According to DFT (r2SCAN), Ni on the W site at the coincidence interface between tetragonal WSi2(110) and Ti-terminated TiN(111) (substituting on the most compressed W site, one solute atom per 0.71 nm², matched at 4:9 surface cells, rotated by 0.2°, TiN strained by 1.2% and 0.4%) (remark: not checked against measurements; an idealized interface, with no sites tried inside the TiN) has a segregation energy from substitutional solution in the WSi2 bulk (negative when the solute is bound) of -0.06 eV.

At the DFT (r2SCAN) level, silicon substituting for tungsten at the (211) twin boundary in C11b WSi2 (substituting on the most open W site, one antisite atom per 0.85 nm²) (remark: not checked against measurements) shows a segregation energy from substitutional solution in the WSi2 bulk (negative when the solute is bound) of -1.65 eV.

According to DFT (PBEsol), C substituting for Si at the tetragonal WSi2(110)/Ta-terminated WC-type TaN(0001) coincidence interface (one solute atom per 0.71 nm², matched at 4:9 surface cells, rotated by 0.2°, TaN strained by 3.1% and 2.3%) (remark: not checked against measurements; an idealized interface, with no sites tried inside the TaN; the solute relaxes over 1 Å off that site) has a ΔE_seg for the lowest-energy segregation site, bulk WSi2 substitutional reference (negative = attractive) of -2.31 eV.